Simulation summary

Task: estimate the DFT (r2SCAN) result for Y2Al3Si2 (space group C2/m).
Answer: N_4d(E_F) of Y in states/(eV·Y atom) 0.44, N_3p(E_F) of Al in states/(eV·Al atom) 0.16 and N_3p(E_F) of Si in states/(eV·Si atom) 0.15

Task: estimate the DFT (r2SCAN) result for WNiIr2 (space group I4/mmm).
Answer: N_5d(E_F) of W in states/(eV·W atom) 0.43, N_3d(E_F) of Ni in states/(eV·Ni atom) 1.18 and N_5d(E_F) of Ir in states/(eV·Ir atom) 0.72

Q: What does DFT (r2SCAN) give for Y2ScRhGa3Ge2 (space group Amm2)?
A: The N_4d(E_F) of Y in states/(eV·Y atom) is 0.39, the N_3d(E_F) of Sc in states/(eV·Sc atom) is 0.51, the N_4d(E_F) of Rh in states/(eV·Rh atom) is 0.21, the N_4s(E_F) of Ga in states/(eV·Ga atom) is 0.013, the N_4p(E_F) of Ga in states/(eV·Ga atom) is 0.13 and the N_4s(E_F) of Ge in states/(eV·Ge atom) is 0.013.

Task: estimate the DFT (r2SCAN) result for Ta5B2As (space group I4/mcm).
Answer: N_5d(E_F) of Ta in states/(eV·Ta atom) 0.28, N_2p(E_F) of B in states/(eV·B atom) 0.055, N_4s(E_F) of As in states/(eV·As atom) 0.006 and N_4p(E_F) of As in states/(eV·As atom) 0.024

Task: estimate the DFT (r2SCAN) result for FeNi4Cu2 (space group C2/m).
Answer: N_3d(E_F) of Fe in states/(eV·Fe atom) 0.68, N_3d(E_F) of Ni in states/(eV·Ni atom) 1.00 and N_3d(E_F) of Cu in states/(eV·Cu atom) 0.21

Q: What does DFT (r2SCAN) give for TaW3Mo4 (space group Immm)?
A: The N_5d(E_F) of Ta in states/(eV·Ta atom) is 0.31, the N_5d(E_F) of W in states/(eV·W atom) is 0.33 and the N_4d(E_F) of Mo in states/(eV·Mo atom) is 0.39.

Q: What does r²SCAN+rVV10 give for Y6PTe3S2 (space group C2/m)?
A: The N_4d(E_F) of Y in states/(eV·Y atom) is 0.50, the N_3p(E_F) of P in states/(eV·P atom) is 0.049, the N_5s(E_F) of Te in states/(eV·Te atom) is 0.005, the N_5p(E_F) of Te in states/(eV·Te atom) is 0.066 and the N_3p(E_F) of S in states/(eV·S atom) is 0.037.

Q: What does DFT (r2SCAN) give for PtTe (space group Cmcm)?
A: The N_5d(E_F) of Pt in states/(eV·Pt atom) is 0.31, the N_5s(E_F) of Te in states/(eV·Te atom) is 0.029 and the N_5p(E_F) of Te in states/(eV·Te atom) is 0.35.

Q: What does DFT (r2SCAN) give for Ti3Ni2Pd2As4 (space group Pm)?
A: The N_3d(E_F) of Ti in states/(eV·Ti atom) is 0.34, the N_3d(E_F) of Ni in states/(eV·Ni atom) is 0.15, the N_4d(E_F) of Pd in states/(eV·Pd atom) is 0.080, the N_4s(E_F) of As in states/(eV·As atom) is 0.003 and the N_4p(E_F) of As in states/(eV·As atom) is 0.063.

Task: estimate the DFT (r2SCAN) result for Pt12CuIn3 (space group P4/mmm).
Answer: N_5d(E_F) of Pt in states/(eV·Pt atom) 1.00, N_3d(E_F) of Cu in states/(eV·Cu atom) 0.58, N_5s(E_F) of In in states/(eV·In atom) 0.21 and N_5p(E_F) of In in states/(eV·In atom) 0.12

Task: estimate the r²SCAN+rVV10 result for Ba2AgTe4 (space group P-4m2).
Answer: N_4d(E_F) of Ag in states/(eV·Ag atom) 0.20, N_5d(E_F) of Ba in states/(eV·Ba atom) 0.088, N_5s(E_F) of Te in states/(eV·Te atom) 0.013 and N_5p(E_F) of Te in states/(eV·Te atom) 0.58

Task: estimate the DFT (r2SCAN) result for Ba2NiPdN (space group P4/mmm).
Answer: N_5d(E_F) of Ba in states/(eV·Ba atom) 0.28, N_3d(E_F) of Ni in states/(eV·Ni atom) 0.55, N_4d(E_F) of Pd in states/(eV·Pd atom) 0.15 and N_2p(E_F) of N in states/(eV·N atom) 0.32